With HISS, we obtain for the (100) surface of Rb₂NiAs₂ (space group Cmcm) (6.8 Å thick layer) an ionization potential of 2.56 eV.